HSE06 predicts that F_i× in cubic F2Hg3S2 (I2_13) (28-atom simulation cell) has a largest host-atom relaxation distance of 0.824 angstrom. PBEsol predicts that a (11-20) slab of hexagonal BGaMo2 (P6_3/mmc) (film thickness 4.6 Å) (remark: doubtful: the cell isn't fully relaxed) has a work function of 4.07 eV. r²SCAN predicts that a (0 0 1) slab of tetragonal NbTi2 (I4/mmm) (film thickness 13.1 Å) has a theoretical electronic band gap of 0.00 eV. Experimentally, bulk NbTi2 (phase not stated) has a band gap of 0 eV (a metal, no gap). r²SCAN predicts that Cr_Sn in L12 Ni3Sn (1/8 substitution) (remark: doubtful) has a spin polarisation of the electronic states near the Fermi level of 17.62 % and a total spin magnetic moment of the cell of 1.833 μ_B.